According to HSE06, C14H8Cl5O3PS (#2) has a calculated band gap Eg of 4.54 eV.

According to r2SCAN+rVV10, Tl3PaSb3S8 (#166) has a calculated band gap Eg of 0.00 eV.

According to HSE06, CsNd2CuSe4 (#63) (remark: 4f levels left out) has a calculated band gap Eg of 1.59 eV.

At the HSE06 level, Cs3VBr6 (#167) shows a calculated band gap Eg of 2.86 eV.

At the HSE06 level, CrO3 (Pmc21) shows a calculated band gap Eg of 2.97 eV. Experiment gives CrO3 (Ama2) a band gap of 2.0 eV.

At the HSE06 level, RbPbTbBr6 (P-31c) (remark: 4f levels left out) shows a calculated band gap Eg of 5.03 eV.

At the r2SCAN+rVV10 level, Tl3Ge2Cl7 (I4/mmm) shows a calculated band gap Eg of 1.26 eV.

According to HSE06, Pt2S3 (#166) has a calculated band gap Eg of 0.00 eV.